- 4-atom Mg cluster on TiN(111) capped by 1 ML F occupying the N sites of the following layer, not reacted with the substrate: DFT (PBEsol) (remark: the same calculation in r2SCAN+rVV10 missed its lab check; an idealized termination) energy of the non-flat (heaped or upright) geometry referenced to the flat-lying geometry 0.02 eV
- bare Al(111) surface, ordered monolayer of the alkyne C12H5F17 (R-C≡CH → RCC* + ½ H2, R = 1H,1H,2H,2H-perfluorodecyl), packing density 2.9 molecules/nm², 1 per supercell: rev-vdW-DF2 (remark: not checked against measurements; a thicker slab binds a little more weakly) average reaction energy per adsorbate (uncoated surface and gas as reference, negative = favourable) -1.15 eV, monolayer formation energy per unit area from the uncoated surface and the gas (negative if favourable) -3.4 eV/nm²
- hydroxylated monoclinic ZrO2(001), with 7.5 bridging OH per nm², after adsorbing 7.5 HCl per nm², 1.07 nm² cell: r2SCAN+rVV10 (remark: a rebuilt layer, which a real surface needn't reach; from a provisional projection) bond-averaged H-O ICOHP for added H atoms with O coordination number 1 -8.56 eV, average H–O ICOBI of added H atoms coordinated to 1 O 0.68
- orthorhombic MoN [Pnma, no. 62], interstitial Br atom (Br<sub>i</sub>), competing low-energy geometry, Br_N plus the kicked-out N in an off-lattice position, Br coordination: 6 Mo + 9 N, d(Br–nearest ideal N site) = 0.12 Å: DFT (r2SCAN) (remark: rough, from a coarse k-mesh) V<sub>rel</sub> 24.6 Å³
- o-Hf<sub>0.5</sub>Zr<sub>0.5</sub>O<sub>2</sub>(100) on a-SiO<sub>2</sub>, O atom (bonded to 2 Si at 1.69 to 1.74 Å, 1 Hf at 2.58 Å and 1 Zr at 2.61 Å; 3.3 Å from the defect's centre; 0.3 Å into the amorphous SiO2 from the interface) at an O vacancy with added Cl (charge +3; 0.5 Å into the amorphous SiO2 from the interface) in a stack: PBEsol ΔSCF on HSE06 geometries (remark: atoms' shifts narrowly missed their lab check; one small model of the interface; the alloy is an ordered stand-in; includes this model's interface dipole) O 1s XPS shift relative to the mean line of pristine orthorhombic Hf<sub>0.5</sub>Zr<sub>0.5</sub>O<sub>2</sub> 2.94 eV, initial-state term of the O 1s binding-energy shift relative to the average line in the orthorhombic Hf<sub>0.5</sub>Zr<sub>0.5</sub>O<sub>2</sub> without the defect 2.08 eV, core-hole screening contribution to the O 1s BE shift, referenced to the average over interior sites of defect-free o-Hf<sub>0.5</sub>Zr<sub>0.5</sub>O<sub>2</sub> 0.86 eV
- gas-phase protolysis Pt(CH3)2(NH2)Cp + NH3 → Pt(CH3)(NH2)2Cp + CH4: transition-state theory with Eckart tunneling on PW6B95-D3(BJ)//ωB97X-D3(BJ) (remark: the same calculation in ωB97M-V missed its lab check on rates) log₁₀ of the rate coefficient in cm³ molecule⁻¹ s⁻¹ at 100 °C in the high-pressure limit -38.4, log₁₀ of the rate coefficient in cm³ molecule⁻¹ s⁻¹ at 200 °C in the high-pressure limit -33.4, log₁₀ of the rate coefficient in cm³ molecule⁻¹ s⁻¹ at 300 °C in the high-pressure limit -30.0, log₁₀ of the rate coefficient in cm³ molecule⁻¹ s⁻¹ at 400 °C in the high-pressure limit -27.5
- Ca<sub>5</sub>Ti<sub>4</sub>O<sub>13</sub> (Ruddlesden-Popper), under stress-free conditions: HSE06 on r2SCAN+rVV10 geometries (remark: not checked against measurements) energy referenced to 4 perovskite CaTiO<sub>3</sub> + 1 NaCl-type CaO 58.5 meV per formula unit
- Sc<sub>2</sub>O<sub>3</sub> (bixbyite), (111) surface, no adsorbates, ligand transfer O* + SF4 → O-SF3* + F*, which hands F to a top Sc atom (originally bonded to 5 O), lateral cell area of 1.67 nm²: ωB97M-V//r2SCAN+rVV10 (remark: not checked against measurements; the ligand ends on another atom) energy of reaction, separated reactants to product -1.86 eV, ΔE (separated reactants → product, best site) -2.65 eV